Simulation summary

crystal & symmetry & system & functional & result \\
\hline
ordered GaTe$_{0.5}$Se$_{0.25}$S$_{0.25}$ & #6 & uniaxially strained by +1% along [010] & rev-vdW-DF2 & strain energy per atom 0.663 meV atom⁻¹; stress along the uniaxial loading direction (positive for tension) 0.554 GPa \\
ZrSiC$_2$ & #156 & +1% (0001) biaxial strain & PBEsol & strain energy per atom 2.276 meV atom⁻¹; mean in-plane normal stress in the tension-positive convention 2.999 GPa \\
anatase TiO2 & I41/amd & -1.5% uniaxial strain along [100] & MACE-MPA-0 (machine-learned potential) & strain energy per atom 1.373 meV atom⁻¹; stress along the uniaxial loading direction (positive for tension) -2.438 GPa \\
KLaSn2O6 & P4/mmm & -1.2% uniaxial strain along [100] & SCAN & strain energy per atom 1.785 meV atom⁻¹; stress along the uniaxial loading direction (positive for tension) -3.378 GPa \\
ordered Hf$_{0.5}$Ti$_{0.5}$Ag$_5$ & #139 & uniaxially strained by -0.5% along [001] & MACE-MPA-0 (machine-learned potential) & strain energy per atom 0.049 meV atom⁻¹; stress along the uniaxial loading direction (positive for tension) -0.181 GPa \\
Ti-Ta-Al compound Ti$_4$TaAl$_5$ & #123 & +0.8% (001) biaxial strain & MACE-MPA-0 (machine-learned potential) & strain energy per atom 1.175 meV atom⁻¹; mean in-plane normal stress in the tension-positive convention 1.431 GPa \\
lead tin selenide (PbSn$_2$Se$_3$) & #71 & +1.5% (001) biaxial strain & PBEsol & strain energy per atom 3.815 meV atom⁻¹; mean in-plane normal stress in the tension-positive convention 1.477 GPa \\
mercury chloride (HgCl$_2$) & #62 & +1.5% (100) biaxial strain & rev-vdW-DF2 & strain energy per atom 0.845 meV atom⁻¹; mean in-plane normal stress in the tension-positive convention 0.323 GPa \\
copper cadmium indium selenide (Cu$_2$CdIn$_2$Se$_5$) & #8 & +0.8% (001) biaxial strain & r2SCAN & strain energy per atom 0.667 meV atom⁻¹; mean in-plane normal stress in the tension-positive convention 0.520 GPa \\
V$_2$FeBaAgNaO$_8$ & #156 & +2% biaxial strain parallel to (0001), zero out-of-plane strain & r2SCAN & strain energy per atom 6.990 meV atom⁻¹; mean in-plane normal stress in the tension-positive convention 4.546 GPa \\
Ag6SnSO8 & I41/amd & +2% biaxial strain in the (110) plane & r2SCAN & strain energy per atom 2.346 meV atom⁻¹; mean in-plane normal stress in the tension-positive convention 1.445 GPa \\
3R-WS$_2$ & #160 & uniaxially strained by +0.5% along [1$\bar{1}$00] & r²SCAN+D3(BJ) & strain energy per atom 0.328 meV atom⁻¹; stress along the uniaxial loading direction (positive for tension) 1.187 GPa \\